First-principles data

Formula  Space group  System  Method  Theoretical lowest direct bandgap [eV]  Orientationally averaged effective hole mass (harmonic average) [mₑ]  Strain energy [meV per atom]  Mean in-plane stress σ∥ (positive = tensile) [GPa]
AgAuZnSiS₄  I-4  (001) plane strained biaxially by -1%  HSE06 hybrid DFT  2.042  0.991  1.076  -0.756